Calculations on a T-phase (P42/nmc) Hf0.5Zr0.5O2 (101) film with 6 layers of metal ions and vacuum on both sides (Miller indices w.r.t. a = 3.6, b = 3.6, c = 5.2 Å, alternating Hf/Zr planes, clean, 1 V_O and 1 Be_Hf per 45 Å², subsurface dopants (cation layer 2)) with LDA on r2SCAN+rVV10 geometries (remark: not checked against measurements; the doped film is only metastable) yield an E_sol per Be (wurtzite BeO → monoclinic HfO2) of 1.514 eV per Be and a ΔE_vac(doped) − ΔE_vac(undoped) with ΔE_vac taken as dopant-side face minus far face of -0.82 eV.